Computed values

The (110) antiphase boundary in SiC (space group F-43m) (slid off the ideal structure parallel to the fault plane, biaxially compressed by 2% in that plane, fault repeat distance 30 Å) was studied in TASK on r2SCAN geometries (remark: not checked against measurements; a shift away from the gap comes only from the repetition; not converged with the faults' spacing), where its calculated BGN equals 0.753 eV, its ΔEv relative to the perfect crystal equals 0.794 eV and its ΔEc relative to the perfect crystal (positive = higher in energy) equals 0.041 eV.
Within HSE06 on r2SCAN+rVV10 geometries, the antipolar Pbca phase of HfO2 with 6.25% Si substitution on the cation sublattice (polar-phase (001) in-plane lattice, ε∥ = +1%, this phase in its lowest-energy epitaxial orientation, single quasirandom Hf30Si2O64 supercell) (remark: not checked against measurements; the polar phase is strongly distorted) is found to have a highest occupied level relative to that of the polar Pca2_1 film, aligned at the anions of 0.12 eV and a lowest unoccupied level relative to that of the polar Pca21 film, aligned at the anions of -0.44 eV.
A vacancy on the Ga sublattice of alpha-Ga2O3 (space group R-3c) (defects of charge -3 at 1×10²⁰ cm⁻³, no scattering by free electrons or holes, mean over crystal directions) was studied in HSE06 (partly with r2SCAN force constants) + T-matrix and Boltzmann transport (remark: the same calculation in r2SCAN missed its lab check on dopants that give free carriers; the defect's scattering is probably a little low; the change in the bonds probably reaches beyond the atoms calculated; a lower structure may have been missed; this charge state may not be the stable one), where its κL at 200 K equals 17.6 W/m·K, its κL at 400 K equals 9.00 W/m·K and its κL at 600 K equals 6.24 W/m·K.
Within RPBE, Co solute at a Σ7 (111) twist boundary in fcc Cu (solute coverage of one atom per 1.16 nm²) (remark: only its sign in r2SCAN was checked against measurements) is found to have a Rice-Wang change in work of separation per solute atom, solute at its most stable site on either fracture surface (negative if embrittling) of 0.01 eV.